Simulation summary

* SrLaCuH6 (Cm): r2SCANh theoretical band gap 0.84 eV
* Cs2CuAuBr6 (I4/mmm): HSE06 hybrid DFT theoretical band gap 0.88 eV
* SnSbAsTe (R3m, No. 160): rev-vdW-DF2 theoretical band gap 0.00 eV
* SrReO3 (Pm-3m, No. 221): HSE06 hybrid DFT theoretical band gap 2.43 eV
* KCr3O8 (C2/m): HSE06 hybrid DFT theoretical band gap 3.05 eV
* AgVF6 (R-3, No. 148): HSE06 hybrid DFT theoretical band gap 2.21 eV
* Na3GaGeO5 (P212121, No. 19): r2SCANh theoretical band gap 4.23 eV
* PaGe2Si (P4/mmm): r2SCAN meta-GGA theoretical band gap 0.00 eV